the reactant complex of the gas-phase abstraction Ir(MeCp)(chd) + O → Ir(cyclo[C(CH2)CHCHCHCH])(chd) + OH (triplet; chd: 1,3-cyclohexadiene) was studied in ωB97X-D3(BJ), where its entropy with respect to the infinitely separated reactants (298 K, 1 bar) equals -113.2 J/(mol K), its iridium–oxygen interatomic distance for the additional bond joining the reactants equals 1.79 Å, its Mayer bond order of the additional Ir–O bond between the two reactants equals 1.47, its Hirshfeld fragment charge (first reactant) equals 0.29 e and its net unpaired spin population on the atoms from the first reactant equals 1.24.
the reactant complex of the gas-phase protolysis IrF6 + N2H4 → Ir(NH2NH)F5 + HF (quartet) was studied in ωB97X-D3(BJ), where its entropy with respect to the infinitely separated reactants (298 K, 1 bar) equals -119.9 J/(mol K), its fluorine–hydrogen interatomic distance for the additional bond joining the reactants equals 1.58 Å, its Mayer bond order of the additional F–H bond between the two reactants equals 0.13, its Hirshfeld fragment charge (first reactant) equals -0.62 e and its net unpaired spin population on the atoms from the first reactant equals 2.00.
the pre-reaction complex of the gas-phase ligand exchange IrF<sub>6</sub> + TiCl<sub>4</sub> → IrClF<sub>5</sub> + TiCl<sub>3</sub>F (2S + 1 = 4) was studied in ωB97X-D3(BJ), where its entropy with respect to the infinitely separated reactants (298 K, 1 bar) equals -139.1 J/(mol K), its fluorine–titanium interatomic distance for the additional bond joining the reactants equals 2.12 Å, its Mayer bond order of the additional F–Ti bond between the two reactants equals 0.36, its Hirshfeld fragment charge (first reactant) equals -0.22 e and its net unpaired spin population on the atoms from the first reactant equals 2.00.
the product complex of the gas-phase ligand exchange Cu(acac)2 + BH3 → CuH(acac) + BH2OC(CH3)(CHC(CH3)(O)) (doublet; acac: acetylacetonate) was studied in ωB97X-D3(BJ), where its entropy with respect to the infinitely separated reactants (298 K, 1 bar) equals -147.7 J/(mol K), its copper–hydrogen interatomic distance for the additional bond joining the reactants equals 1.88 Å, its Mayer bond order of the additional Cu–H bond between the two reactants equals 0.20, its Hirshfeld fragment charge (first reactant) equals 0.29 e and its net unpaired spin population on the atoms from the first reactant equals 0.74.
the pre-reaction complex of the gas-phase protolysis ZrF<sub>4</sub> + HCOOH → Zr(HCOO)F<sub>3</sub> + HF (total electron spin 0) was studied in ωB97X-D3(BJ), where its entropy with respect to the infinitely separated reactants (298 K, 1 bar) equals -152.1 J/(mol K) and its Hirshfeld fragment charge (first reactant) equals -0.17 e.
Within ωB97X-D3(BJ), the reactant complex of the gas-phase ligand exchange NiCp2 + AlH3 → NiHCp + AlH2Cp (multiplicity = 3) is found to have an entropy with respect to the infinitely separated reactants (298 K, 1 bar) of -121.2 J/(mol K), a Hirshfeld fragment charge (first reactant) of 0.18 e and a net unpaired spin population on the atoms from the first reactant of 2.00.
an intermediate of the gas-phase silylation Ru(EtCp)2 + SiH4 → Ru(EtCp)(SiH3) + EtCpH (singlet, whose only reacting bonds are the old Ru-C and the new Ru-Si; EtCpH: 1-ethylcyclopentadiene) was studied in ωB97X-D3(BJ), where its entropy with respect to the infinitely separated reactants (298 K, 1 bar) equals -138.6 J/(mol K), its ruthenium–hydrogen interatomic distance for the additional bond joining the reactants equals 1.58 Å, its Mayer bond order of the additional Ru–H bond between the two reactants equals 0.74 and its Hirshfeld fragment charge (first reactant) equals 0.23 e.
Within ωB97X-D3(BJ), the pre-reactive complex for the silylation reaction AlF<sub>3</sub> + SiH<sub>4</sub> → Al(SiH<sub>3</sub>)F<sub>2</sub> + HF in the gas phase (total electron spin 0) is found to have an entropy with respect to the infinitely separated reactants (298 K, 1 bar) of -106.8 J/(mol K), an aluminum–hydrogen interatomic distance for the additional bond joining the reactants of 1.88 Å, a Mayer bond order of the additional Al–H bond between the two reactants of 0.24 and a Hirshfeld fragment charge (first reactant) of -0.22 e.
Within ωB97X-D3(BJ), the reactant complex of the gas-phase ligand exchange PtCl2(CO)2 + AlI3 → PtClI(CO)2 + AlClI2 (singlet) is found to have an entropy with respect to the infinitely separated reactants (298 K, 1 bar) of -171.9 J/(mol K) and a Hirshfeld fragment charge (first reactant) of 0.31 e.
the reactant complex of the gas-phase reaction Al(CH3CH(CH3)O)(CH3)2 + Si(NH2)4 → Al(NHSi(NH2)3)(CH3)2 + CH3CH(CH3)OH (singlet; second reactant: a molecular model of an amino group; surface modeled: silicon nitride) was studied in ωB97X-D3(BJ), where its entropy with respect to the infinitely separated reactants (298 K, 1 bar) equals -203.0 J/(mol K), its aluminum–nitrogen interatomic distance for the additional bond joining the reactants equals 2.05 Å, its Mayer bond order of the additional Al–N bond between the two reactants equals 0.55 and its Hirshfeld fragment charge (first reactant) equals -0.25 e.
the reactant complex of the gas-phase reaction HfCpCl3 + cyclo[NHSiH2NHSiH2] → Hf(NHSiH2NHSiH2(cyclo[CHCHCHCHCH]))Cl3 (singlet; second reactant: a molecular model of a silazane ring of two Si; surface modeled: silicon nitride) was studied in ωB97X-D3(BJ) (remark: a structure keeps a stray imaginary mode), where its entropy with respect to the infinitely separated reactants (298 K, 1 bar) equals -203.0 J/(mol K).
Within ωB97X-D3(BJ), the precursor complex in the gas-phase ligand metathesis of ZrF<sub>4</sub> with SiH<sub>3</sub>N(CH<sub>3</sub>)<sub>2</sub> yielding Zr(N(CH<sub>3</sub>)<sub>2</sub>)F<sub>3</sub> and SiH<sub>3</sub>F (total electron spin 0) is found to have an entropy with respect to the infinitely separated reactants (298 K, 1 bar) of -167.1 J/(mol K) and a Hirshfeld fragment charge (first reactant) of -0.25 e.
Within ωB97X-D3(BJ), the reactant complex of the gas-phase ligand exchange ScBr3 + Al(CH3)2Cl → ScBr2Cl + Al(CH3)2Br (singlet) is found to have an entropy with respect to the infinitely separated reactants (298 K, 1 bar) of -181.1 J/(mol K), a scandium–carbon interatomic distance for the additional bond joining the reactants of 2.26 Å, a Mayer bond order of the additional Sc–C bond between the two reactants of 0.58 and a Hirshfeld fragment charge (first reactant) of 0.00 e.
Within ωB97X-D3(BJ), the reactant complex of the gas-phase ligand exchange Ir(EtCp)(chd) + Al(CH3)3 → Ir(CH3)(chd) + Al(EtCp)(CH3)2 (singlet; chd: 1,3-cyclohexadiene) is found to have an entropy with respect to the infinitely separated reactants (298 K, 1 bar) of -196.1 J/(mol K), an iridium–aluminum interatomic distance for the additional bond joining the reactants of 3.02 Å, a Mayer bond order of the additional Ir–Al bond between the two reactants of 0.14 and a Hirshfeld fragment charge (first reactant) of 0.29 e.
Within ωB97X-D3(BJ), the product complex of the gas-phase ligand exchange In(CH3)3 + BCl3 → In(CH3)2Cl + BCl2CH3 (singlet) is found to have an entropy with respect to the infinitely separated reactants (298 K, 1 bar) of -180.8 J/(mol K), an indium–chlorine interatomic distance for the additional bond joining the reactants of 2.58 Å, a Mayer bond order of the additional In–Cl bond between the two reactants of 0.43 and a Hirshfeld fragment charge (first reactant) of 0.22 e.
the reactant complex of the gas-phase reaction WCl5 + Si(NH2)(OSiH3)3 → W(NH2)Cl4 + SiCl(OSiH3)3 (doublet; second reactant: a molecular model of an amino group on oxide; surface modeled: silicon oxynitride) was studied in ωB97X-D3(BJ), where its entropy with respect to the infinitely separated reactants (298 K, 1 bar) equals -207.0 J/(mol K), its Hirshfeld fragment charge (first reactant) equals -0.11 e and its net unpaired spin population on the atoms from the first reactant equals 0.98.
Within ωB97X-D3(BJ), the gas-phase encounter complex of SiCl<sub>3</sub>(CH<sub>2</sub>CH<sub>2</sub>CH<sub>3</sub>) and Si(OH)(OSiH<sub>3</sub>)<sub>3</sub> leading to SiCl<sub>2</sub>(OH)(CH<sub>2</sub>CH<sub>2</sub>CH<sub>3</sub>) and SiCl(OSiH<sub>3</sub>)<sub>3</sub> (singlet; second reactant: a molecular model of a lone silanol; surface modeled: silica) is found to have an entropy with respect to the infinitely separated reactants (298 K, 1 bar) of -191.1 J/(mol K) and a Hirshfeld fragment charge (first reactant) of 0.10 e.
Within ωB97X-D3(BJ), the entrance complex for the TiCl<sub>3</sub> + SiH<sub>3</sub>Cl abstraction channel of the gas-phase TiCl<sub>4</sub> + SiH<sub>3</sub> reaction (calculated as a doublet) is found to have an entropy with respect to the infinitely separated reactants (298 K, 1 bar) of -94.9 J/(mol K), a Hirshfeld fragment charge (first reactant) of 0.03 e and a net unpaired spin population on the atoms from the first reactant of 0.02.
Within ωB97X-D3(BJ), the reactant complex of the gas-phase abstraction RuCl2(CO)3 + SiH3 → RuCl(CO)3 + SiH3Cl (doublet) is found to have an entropy with respect to the infinitely separated reactants (298 K, 1 bar) of -144.8 J/(mol K), a ruthenium–silicon interatomic distance for the additional bond joining the reactants of 2.42 Å, a Mayer bond order of the additional Ru–Si bond between the two reactants of 0.82, a Hirshfeld fragment charge (first reactant) of 0.07 e and a net unpaired spin population on the atoms from the first reactant of 0.96.
the post-reactive complex in the gas-phase abstraction reaction of H atoms with GaF<sub>3</sub> to give GaF<sub>2</sub> and HF (calculated as a doublet) was studied in ωB97X-D3(BJ), where its entropy with respect to the infinitely separated reactants (298 K, 1 bar) equals -67.7 J/(mol K), its Hirshfeld fragment charge (first reactant) equals -0.20 e and its net unpaired spin population on the atoms from the first reactant equals 1.00.
Within ωB97X-D3(BJ), the product-complex minimum on the gas-phase potential energy surface for the protolysis Pt(CH<sub>2</sub>CHCH<sub>2</sub>)<sub>2</sub> + HCOOH → Pt(CH<sub>2</sub>CHCH<sub>2</sub>)(HCOO) + CH<sub>3</sub>CHCH<sub>2</sub> (total electron spin 0) is found to have an entropy with respect to the infinitely separated reactants (298 K, 1 bar) of -149.2 J/(mol K) and a Hirshfeld fragment charge (first reactant) of 0.42 e.
Within ωB97X-D3(BJ), the product-side complex along the gas-phase abstraction path from AlH(CH<sub>3</sub>)<sub>2</sub> + NH<sub>2</sub> to AlH(CH<sub>2</sub>)(CH<sub>3</sub>) + NH<sub>3</sub> (calculated as a doublet) is found to have an entropy with respect to the infinitely separated reactants (298 K, 1 bar) of -136.0 J/(mol K), an aluminum–nitrogen interatomic distance for the additional bond joining the reactants of 2.08 Å, a Mayer bond order of the additional Al–N bond between the two reactants of 0.47, a Hirshfeld fragment charge (first reactant) of -0.15 e and a net unpaired spin population on the atoms from the first reactant of 0.98.
Within ωB97X-D3(BJ), the pre-reaction complex of the gas-phase ligand exchange AlF<sub>3</sub> + AlH(CH<sub>3</sub>)<sub>2</sub> → AlHF<sub>2</sub> + Al(CH<sub>3</sub>)<sub>2</sub>F (total electron spin 0) is found to have an entropy with respect to the infinitely separated reactants (298 K, 1 bar) of -171.7 J/(mol K), a d(Al–Al) of the additional bond between the reactants of 2.66 Å, a Mayer bond order for the extra Al-Al bond linking the two reactants of 0.14, an aluminum–carbon interatomic distance for the additional bond joining the reactants of 2.05 Å, a Mayer bond order of the additional Al–C bond between the two reactants of 0.71 and a Hirshfeld fragment charge (first reactant) of -0.17 e.
Within ωB97X-D3(BJ), the precursor complex in the gas-phase ligand metathesis of TaF<sub>5</sub> with SiH<sub>3</sub>N(CH<sub>3</sub>)<sub>2</sub> yielding Ta(N(CH<sub>3</sub>)<sub>2</sub>)F<sub>4</sub> and SiH<sub>3</sub>F (total electron spin 0) is found to have an entropy with respect to the infinitely separated reactants (298 K, 1 bar) of -189.2 J/(mol K) and a Hirshfeld fragment charge (first reactant) of -0.24 e.
the post-reactive complex for HfCl<sub>4</sub> + Si(OSiH<sub>3</sub>)<sub>3</sub> → HfCl<sub>3</sub> + SiCl(OSiH<sub>3</sub>)<sub>3</sub> (gas phase) (doublet; second reactant: a molecular model of an E′ centre, which is a threefold Si with an unpaired electron; surface modeled: silica) was studied in ωB97X-D3(BJ), where its entropy with respect to the infinitely separated reactants (298 K, 1 bar) equals -186.2 J/(mol K), its hafnium–oxygen interatomic distance for the additional bond joining the reactants equals 2.27 Å, its Mayer bond order of the additional Hf–O bond between the two reactants equals 0.31, its Hirshfeld fragment charge (first reactant) equals -0.25 e and its net unpaired spin population on the atoms from the first reactant equals 0.90.
Within ωB97X-D3(BJ), the entrance-channel complex of the protolysis AlCl3(g) + CH3CH(CH3)OH(g) → Al(CH3CH(CH3)O)Cl2(g) + HCl(g) (singlet state) is found to have an entropy with respect to the infinitely separated reactants (298 K, 1 bar) of -159.3 J/(mol K) and a Hirshfeld fragment charge (first reactant) of -0.34 e.
an intermediate in the gas-phase ligand-exchange reaction NbBr<sub>5</sub> + Al(CH<sub>3</sub>)<sub>3</sub> → Nb(CH<sub>3</sub>)Br<sub>4</sub> + Al(CH<sub>3</sub>)<sub>2</sub>Br (singlet state, after bond formation but before bond cleavage) was studied in ωB97X-D3(BJ), where its entropy with respect to the infinitely separated reactants (298 K, 1 bar) equals -191.0 J/(mol K), its niobium–hydrogen interatomic distance for the additional bond joining the reactants equals 2.29 Å, its Mayer bond order of the additional Nb–H bond between the two reactants equals 0.14 and its Hirshfeld fragment charge (first reactant) equals 0.07 e.
the reactant complex of the gas-phase insertion Pt(CH3)3Cp + SiH2 → Pt(SiH2CH3)(CH3)2Cp (total electron spin 0) was studied in ωB97X-D3(BJ), where its entropy with respect to the infinitely separated reactants (298 K, 1 bar) equals -186.3 J/(mol K) and its Hirshfeld fragment charge (first reactant) equals 0.22 e.
the reactant complex of the gas-phase reaction Al(CH3CH(CH3)O)(CH3)2 + cyclo[NHSiH2NHSiH2] → Al(NHSiH2NHSiH2OCH(CH3)2)(CH3)2 (singlet; second reactant: a molecular model of a silazane ring of two Si; surface modeled: silicon nitride) was studied in ωB97X-D3(BJ) (remark: a structure keeps a stray imaginary mode), where its entropy with respect to the infinitely separated reactants (298 K, 1 bar) equals -197.1 J/(mol K).
Within ωB97X-D3(BJ), the pre-reaction complex of the gas-phase protolysis TaCl<sub>5</sub> + N<sub>2</sub>H<sub>4</sub> → Ta(NH<sub>2</sub>NH)Cl<sub>4</sub> + HCl (total electron spin 0) is found to have an entropy with respect to the infinitely separated reactants (298 K, 1 bar) of -155.2 J/(mol K) and a Hirshfeld fragment charge (first reactant) of -0.23 e.
Within ωB97X-D3(BJ), the pre-reactive complex in the gas-phase insertion reaction of CuCl with SiF<sub>2</sub> to give Cu(SiClF<sub>2</sub>) (total electron spin 0) is found to have an entropy with respect to the infinitely separated reactants (298 K, 1 bar) of -143.9 J/(mol K) and a Hirshfeld fragment charge (first reactant) of -0.14 e.
an intermediate of the gas-phase silylation Rh(cod)Cp + SiH4 → Rh(SiH3)(cod) + CpH (singlet, whose only reacting bonds are the old Rh-C and the new Rh-Si; cod: 1,5-cyclooctadiene) was studied in ωB97X-D3(BJ), where its entropy with respect to the infinitely separated reactants (298 K, 1 bar) equals -140.0 J/(mol K), its rhodium–hydrogen interatomic distance for the additional bond joining the reactants equals 1.56 Å, its Mayer bond order of the additional Rh–H bond between the two reactants equals 0.74, its carbon–silicon interatomic distance for the additional bond joining the reactants equals 2.82 Å, its Mayer bond order of the additional C–Si bond between the two reactants equals 0.12 and its Hirshfeld fragment charge (first reactant) equals 0.18 e.